Calculations on HNO3 adsorbed on hydroxylated α-Al2O3(0001), with 15.3 bridging OH per nm² (coverage 0.73 per nm², intact) with RPBE-D3//r2SCAN+rVV10 (remark: not checked against measurements) yield an adsorption energy (negative if bound) of -0.91 eV.
With LAK on r2SCAN geometries, we obtain for a Ga atom (bonded to 5 O; 3.85 Å from the defect) at interstitial H (charge +1; as a hydroxyl; nearest metals In at 2.5 Å, In at 2.6 Å, Ga at 2.6 Å, In at 2.6 Å and In at 2.7 Å) in amorphous In-Ga-O with In:Ga = 2:1 (remark: such values missed their lab check; a learned potential made the glass) a ⁷¹Ga quadrupole coupling C_Q (eQV_zz/h) of -7.9 MHz.